Computed values

We ran HSE06 ΔSCF on r2SCAN+rVV10 geometries on a surface N atom (bonded to H and Si, and to B of the adsorbate; donating an H bond to N; level with the adsorbate-free surface's top heavy atom) beside the adsorbed product of the step N-H* + BCl3 → N-BCl2* + HCl on (0001) face of beta-Si₃N₄ bearing 6.0 NH₂ and 6.0 NH species per square nanometre (surface coverage 0.67 nm⁻²) (remark: its lab check passed, but had no case like this; the product may have lower forms) and found that its core-level N 1s binding energy (from the vacuum level of the adsorbate-free surface, calibrated to one measured line) is 402.00 eV and its core-level N 1s binding-energy shift (relative to the substrate's own line) is 1.56 eV. We ran HSE06 ΔSCF on r2SCAN+rVV10 geometries on an N atom (in C4H12NSi; bonded to H, C and Si; accepting an H bond from O) of the adsorbed product of the step O-H* + SiH2(NHtBu)2 → O-SiH2(NHtBu)* + tBuNH2 on OH-terminated amorphous SiO₂ (4.1 OH nm⁻²) (surface coverage 0.69 nm⁻²) (remark: its lab check passed, but had no case like this; one small patch, and a learned potential made the glass; the surface is metastable, as it has a lower form; the product may have lower forms) and found that its core-level N 1s binding energy (from the vacuum level of the adsorbate-free surface, calibrated to one measured line) is 404.29 eV. When an N atom (bonded to 2 C and Ti, and to Ru of the surface; one of 2 alike) of intact adsorbed Ti(NMe2)4 on Ru(0001)-(2×2) with 0.25 ML of O in hcp sites (surface coverage 0.99 nm⁻²) is calculated with r2SCAN ΔSCF on r2SCAN+rVV10 geometries (remark: its lab check passed, but had no case like this), the core-level N 1s binding energy (from the Fermi level, calibrated to one measured line) is 398.03 eV. When an N atom (bonded to 2 H and N; accepting an H bond from O, donating an H bond to O) of intact adsorbed N2H4 on OH-terminated amorphous HfO₂ (6.7 OH nm⁻²) (surface coverage 0.84 nm⁻²) is calculated with HSE06 ΔSCF on r2SCAN+rVV10 geometries (remark: its lab check passed, but had no case like this; one small patch, and a learned potential made the glass), the core-level N 1s binding energy (from the vacuum level of the adsorbate-free surface, calibrated to one measured line) is 405.52 eV. We ran PBEsol ΔSCF on r2SCAN+rVV10 geometries on an N atom (bonded to H, N and C; donating an H bond to O) of intact adsorbed benzotriazole on amorphous Al2O3 with 7.2 OH per nm² (coverage 0.90 per nm²) (remark: its lab check passed, but had no case like this; one small patch, and a learned potential made the glass; the surface is metastable, as it has a lower form) and found that its core-level N 1s binding energy (from the vacuum level of the adsorbate-free surface, calibrated to one measured line) is 406.35 eV. When a surface N atom (bonded to 2 H and Si, and to Zr of the adsorbate; 0.1 Å above the adsorbate-free surface's top heavy atom; one of 2 alike) beside intact adsorbed ZrCl4 on Si(100)-(2×1), with one NH2 and one H on each dimer, and every NH2 on the same side of the row (coverage 0.85 per nm²) is calculated with r2SCAN ΔSCF on r2SCAN+rVV10 geometries (remark: its lab check passed, but had no case like this), the core-level N 1s binding energy (from the vacuum level of the adsorbate-free surface, calibrated to one measured line) is 403.01 eV. When an N atom (in C3H8N; bonded to 2 C, and to Zr of the surface) of the adsorbed product of the step Hf(NEtMe)4 → Hf(NEtMe)3* + NEtMe* on bare m-ZrO₂(1̄11) surface (surface coverage 0.75 nm⁻²) is calculated with HSE06 ΔSCF on r2SCAN+rVV10 geometries (remark: its lab check passed, but had no case like this; the product may have lower forms), the core-level N 1s binding energy (from the vacuum level of the adsorbate-free surface, calibrated to one measured line) is 401.91 eV. When an N atom (in C2H6N; bonded to 2 C, and to Al and Ru of the surface) of reacted Sn(NMe2)4 (split into C6H18N3Sn (on Al and Ru) and C2H6N (on Al and Ru)) on clean (110) surface of RuAl (surface coverage 1.00 nm⁻²) is calculated with r2SCAN ΔSCF on r2SCAN+rVV10 geometries (remark: its lab check passed, but had no case like this; other products may be lower), the core-level N 1s binding energy (from the Fermi level, calibrated to one measured line) is 398.18 eV. We ran PBEsol ΔSCF on r2SCAN+rVV10 geometries on a surface N atom (bonded to 5 Ti, and to Si of the adsorbate; 0.3 Å above the adsorbate-free surface's top heavy atom) beside intact adsorbed Si2Cl6 on clean (100) surface of TiN (surface coverage 0.86 nm⁻²) (remark: its lab check passed, but had no case like this; partly dissociated, with a bond stretched by over 18%) and found that its core-level N 1s binding energy (from the Fermi level, calibrated to one measured line) is 397.48 eV and its core-level N 1s binding-energy shift (relative to the substrate's own line) is 0.05 eV. When an N atom (bonded to 2 H and C, and to Mo of the surface) of intact adsorbed BuNH2 on O-covered Mo(110) (0.50 ML, threefold sites, 2×1) (surface coverage 0.89 nm⁻²) is calculated with RPBE ΔSCF on r2SCAN+rVV10 geometries (remark: its lab check passed, but had no case like this), the core-level N 1s binding energy (from the Fermi level, calibrated to one measured line) is 399.89 eV. We ran PBEsol ΔSCF on r2SCAN+rVV10 geometries on an N atom (in C6H18HfN3; bonded to 2 C and Hf, and to Ti of the surface) of the adsorbed product of the step Hf(NMe2)4 → Hf(NMe2)3* + NMe2* on bare rutile-phase TiO₂ (110) substrate (surface coverage 0.87 nm⁻²) (remark: its lab check passed, but had no case like this; the product may have lower forms) and found that its core-level N 1s binding energy (from the vacuum level of the adsorbate-free surface, calibrated to one measured line) is 404.02 eV. When a surface N atom (bonded to 3 Al, and to Ru of the adsorbate; level with the adsorbate-free surface's top heavy atom; one of 2 alike) beside intact adsorbed RuCp2 on clean (101̄0) surface of AlN (surface coverage 1.08 nm⁻²) is calculated with r2SCAN ΔSCF on r2SCAN+rVV10 geometries (remark: its lab check passed, but had no case like this; partly dissociated, with a bond stretched by over 18%), the core-level N 1s binding energy (from the vacuum level of the adsorbate-free surface, calibrated to one measured line) is 400.79 eV, the core-level N 1s binding-energy shift (relative to the substrate's own line) is -0.32 eV, the initial-state part of the N 1s shift (relative to the substrate's own line) is 0.01 eV and the final-state (screening) part of the N 1s shift (relative to the substrate's own line) is -0.33 eV.